1T-NbS2 (space group P-3m1) by r²SCAN → shear modulus 24 GPa, Young's modulus 59 GPa
CaLaGa2 (space group Amm2) by r²SCAN → shear modulus 29 GPa, Young's modulus 71 GPa